First-principles data

Within r2SCAN, HgIrF6 (space group R-3, #148) is found to have a density of 7.363 g/cm³, an avg. NN distance rNN of 1.987 Å, an a-axis lattice constant of 5.163 Å, a c lattice constant of 14.85 Å and an average Ir-site bond length (6 nearest neighbors) of 1.939 Å.

Mn2Ni3 (space group R-3m) (-2.4% biaxial strain in the (10-10) plane) was studied in r2SCAN, where its spin polarization P close to the Fermi level equals -38.11 %.